Computed values

r2SCAN gives Pr6Fe13Ag (I4/mcm, No. 140) a mean Bader charge (Pr) of 0.97 e, a mean Bader charge (Fe) of -0.32 e and a mean Bader charge (Ag) of -1.68 e.
r2SCAN predicts that CaMgGa3 (I-4m2) has an energy of formation of -0.44 eV/atom.
r²SCAN+rVV10 predicts that SbNS (P21/c, No. 14) has a quadrupole coupling size (N) of 5.63 MHz, a highest NQR line (N) of 4.24 MHz, a field gradient Vzz (S) of -13.6 ×10²¹ V/m², a field gradient's asymmetry (S) of 0.80, a quadrupole coupling size (S) of 22.9 MHz and a highest NQR line (S) of 12.6 MHz.
r2SCAN gives Na4ThS4 (C2/m, No. 12) a r2SCAN gap without the coupling of 3.02 eV.
r2SCAN predicts that recoil-free γ-ray resonance absorption by tin-119 in SnWO4 (P21/c, No. 14) has an isomer shift against CaSnO3 or SnO2 (Sn) of 3.75 mm/s, a quadrupole splitting (Sn) of 1.36 mm/s, a field gradient Vzz (Sn) of -16.4 ×10²¹ V/m² and a field gradient's asymmetry (Sn) of 0.12.
r2SCAN predicts that Hf2Ir3Pt3 (Pmmm) has a resistivity times mean free path along worst axis of 15.8 ×10⁻¹⁶ Ω m².
r2SCAN gives FePt2Be (P4/mmm) a volume of 12.6 Å³/atom.
r²SCAN+SOC gives ScTaPd2Sn2 (Pmn21, No. 31) a valence spin splitting of 32 meV, a valence spin splitting coefficient α of 0.19 eV Å, a conduction spin splitting of 14 meV and a conduction spin splitting coefficient α of 0.33 eV Å.
r2SCAN predicts that La2Rh (Cmcm, No. 63) has a reflectance (450 nm) of 49 %, a reflectance (550 nm) of 49 %, a reflectance (633 nm) of 57 % and a reflectance (650 nm) of 58 %.
r²SCAN+SOC gives Tl3Bi(AsO4)2 (P-3m1) a valence spin splitting of 0.00 meV, a valence spin splitting coefficient α of 0.00 eV Å, a conduction spin splitting of 0.00 meV and a conduction spin splitting coefficient α of 0.00 eV Å.
r2SCAN predicts that YPt5Al (P4/mmm) has a mean Bader basin volume (Y) of 12.2 Å³, a mean Bader basin volume (Pt) of 20.3 Å³ and a mean Bader basin volume (Al) of 4.3 Å³.
r2SCAN predicts that Fe2CoRh8 (C2/m, No. 12) has a field gradient Vzz (Fe) of -0.42 ×10²¹ V/m², a field gradient's asymmetry (Fe) of 0.14, a field gradient Vzz (Co) of 3.20 ×10²¹ V/m², a field gradient's asymmetry (Co) of 0.45, a quadrupole coupling size (Co) of 32.5 MHz and a highest NQR line (Co) of 6.81 MHz.